Si dangling bond (backed by two Si and one O) near the interface of SiO2 on Si(001) (model 3), depth in Si = 0.8 Å, relative to interface 2; HSE06 (remark: one site in one model; one charge is only metastable; this method failed its lab check); (0/-1) charge transition level above the Si VBM 1.30 eV